Calculated properties

According to DFT-r2SCAN, AuMg23Y6 in Fm-3m has a wavelength (dip in reflectance) of 690 nm and a reflectance (dip in reflectance) of 64 %.